DFT-PBEsol predicts that O diffusion along the Σ7 (321)[-111] symmetric tilt grain boundary in bcc Mo (remark: the same calculation in r2SCAN missed its lab check) has a segregation energy from its most stable site in bulk Mo (negative if bound) of -2.36 eV.
RPBE predicts that hydrogen diffusion along the CSL heterointerface of Mo(110) and Ti(0001) (15:14 surface unit cells, twist angle 0.4°, in-plane strain in Ti of 1.4% and -0.6%) (remark: the same calculation in r2SCAN missed its lab check; an idealized interface; the defect probably lies lower away from the interface; a lower structure of the clean boundary exists) has a segregation energy from its most stable site in bulk Mo (negative if bound) of -1.04 eV.